First-principles data

According to PET-OMAD-S (machine-learned potential), an AlGa3SeTe5(010) slab (Cm) (thickness t = 4.1 Å) has an E_surf of 0.26 J m-2. According to sX-LDA, an atomically thin sheet of Ca2SCl2 (R-3m) (3-layer) has a theoretical direct gap E_g,dir of 4.972 eV. According to PET-OMat-S (machine-learned potential), InZn3Eu2 (Cm) has a volume of 24.1 Å³/atom. At the SevenNet-0 (machine-learned potential) level, F substituting for O (site 4 of 5) in ScAlTiO5 (Cmc21) (1 in 30) shows an energy of substitution of -0.53 eV. According to HISS, a neutral Sc vacancy defect (Vac_{Sc}) (site 1 of 3) in Sc3LaO6 (R3) (40-atom supercell) has a theoretical widest gap in the density of states around E_F of 3.529 eV, a theoretical gap between the highest occupied and lowest unoccupied levels of 2.852 eV, a total magnetization of the cell of 3 μB and a largest single-site spin moment (m_max) of 0.722 μB. According to HSE06, Hf3TiMo4N4 (I4mm) has a heat of formation of -1.17 eV atom⁻¹. At the PBEsol level, Ga-site Ge (Ge_{Ga}) (12-fold site) in Al8Ga3La3 (Immm) (1/9 substitution) shows a DOS near E_F (about ±0.4 eV) of 0.388 states/eV per atom. According to HSE06, In-site Pt (Pt_{In}) in In2CdO4 (I41/amd) (1/8 substitution) has a theoretical widest gap in the density of states around E_F of 1.843 eV and a theoretical gap between the highest occupied and lowest unoccupied levels of 0.000 eV. At the PBEsol level, Sc2MgO (R3m) (remark: without LO-TO splitting) shows a highest phonon wavenumber at q = 0 (without LO–TO splitting) of 444 1/cm. According to r2SCAN+SOC, Y3C2 (R-3m) has a theoretical band gap of 0.00 eV. At the PBEsol level, Zr2TiSi2 (P4/mbm) shows a min. optical phonon freq. at Γ (imag. as negative) of 126.5 1/cm. At the LDA level, a Nb7Ti(100) slab (I4/mmm) (thickness t = 11.5 Å) (remark: doubtful: it includes the strain energy of another functional's geometry) shows an E_surf of 2.31 J m-2. According to r2SCAN, a neutral H vacancy defect (Vac_{H}) (site 2 of 3) in YLiB4H16 (P-42m) (44-atom supercell) has a theoretical widest gap in the density of states around E_F of 2.508 eV and a theoretical gap between the highest occupied and lowest unoccupied levels of 1.826 eV. According to PBEsol, AlCu2PtSc4 (R-3m) has a heat of formation of -0.59 eV atom⁻¹. According to PET-MAD-S 1.6 (machine-learned potential), Ga2AgLa8 (C2/m) has a volume of 30.4 Å³/atom. According to r2SCAN+rVV10, Pb substituting for Ga in Nb2GaC MAX phase (P63/mmc) (1 in 8) has a DOS near E_F (about ±0.4 eV) of 0.401 states/eV per atom. At the PBEsol level, a HoOF(10-11) slab (R-3m) (thickness t = 9.7 Å) shows a valence band maximum below the vacuum level of 4.21 eV. According to HSE06, an InBiSe3(100) slab (Pnma) (thickness t = 9.8 Å) has a mean nearest-neighbour (NN) spacing of 2.689 Å, a height difference between the highest and lowest nuclei in the film of 12.96 Å and a separation of the closest pair of atoms of 2.569 Å. At the r2SCAN level, a ZnCdS2(010) slab (Cm) (thickness t = 5.9 Å) shows a valence band maximum below the vacuum level of 6.14 eV. At the HSE06 level, BaPdO3 (C2/m) shows a theoretical band gap of 3.33 eV. According to LDA, a neutral Sb-on-Te antisite in USbTe (P4/nmm) (24-atom cell, from the pure elements) (remark: doubtful: it includes the strain energy of another functional's geometry) has a formation enthalpy of 0.70 eV. According to HLE17, Al3Ir (P63/mmc) has a DOS near E_F (about ±0.4 eV) of 0.218 states/eV per atom. According to HSE06, Zn-site In (In_{Zn}) (site 2 of 2) in wurtzite-derived MoZn3N4 (1/12 substitution) has a theoretical widest gap in the density of states around E_F of 3.206 eV and a theoretical gap between the highest occupied and lowest unoccupied levels of 0.000 eV. According to HSE06, the (10-10) surface of U3O8 (P-62m) (5.9 Å film) has a valence band maximum below the vacuum level of 4.24 eV. According to r2SCAN+SOC, a neutral N vacancy defect (Vac_{N}) (site 6 of 6) in NbTiZr4N6 (P3m1) (48-atom supercell) has a DOS near E_F (about ±0.4 eV) of 0.365 states/eV per atom. At the optPBE-vdW level, an AgAu5Pd6(001) slab (P2/m) (thickness t = 20.6 Å) shows a work function of 5.48 eV. According to r2SCAN, rhombohedral Ni3C has a DOS near E_F (about ±0.4 eV) of 0.582 states/eV per atom. According to PBEsol, GaZnAg (P3m1) has a volume of 15.9 Å³/atom. According to PBEsol, a thin film exposing the (10-10) face of NbTa2P3 (film thickness ca. 10 Å, Miller–Bravais indices {11-20} in the hexagonal parent, Ti substitution at the outermost Ta positions) has a mean nearest-neighbour (NN) spacing of 2.467 Å, a z_max − z_min of the atomic positions of 8.278 Å and a minimum distance d_min from a substitution site to any atom in the rest of the slab of 2.411 Å. At the rev-vdW-DF2 level, half-Heusler IrTiAs shows a theoretical widest gap in the density of states around E_F of 0.772 eV and a theoretical gap between the highest occupied and lowest unoccupied levels of 0.772 eV. According to HSE06, CuAgRuO4 (Imma) (remark: doubtful) has a largest single-site spin moment (m_max) of 2.073 μB. According to v2-sregTM, AuKSeS (I4/m) has an electron effective mass m* of 0.67 m_e.